Calculated properties

Formula & Symmetry & Case & Theory & Result \\
\hline
TaNbCu₂Al₂ & Amm2 & neutral antisite Nb on the Al sublattice (NbAl) (next to 2 Al, 4 Cu, 3 Nb and 3 Ta), 36-atom supercell, elemental reference states & DFT (r2SCAN) & formation energy E_f 1.66 eV \\
YBiO₂I₂ & P4mm & two-dimensional structure, 1 layer thick & rVV10 & cleavage energy 0.34 J m-2 \\